| Crystal | Symmetry | Case | Functional | Remark | Result |
|---|---|---|---|---|---|
| Hf<sub>3</sub>OsCu<sub>2</sub> | P4/mmm | - | r²SCAN | - | formation energy -0.33 eV/atom |
| K3B5PO11(OH)2 | P2/c | - | r²SCAN | the magnetic order is undecided | magnetic moment 0.04 μB/atom |
| ZrMnFe | Amm2 | (001) surface | BEEF-vdW, on RPBE's structures | - | adsorption energy of O by BEEF-vdW -2.89 eV |
| Ti<sub>5</sub>Ga<sub>3</sub> | P6<sub>3</sub>/mcm | - | r2SCAN+rVV10 | - | formation energy -0.49 eV/atom |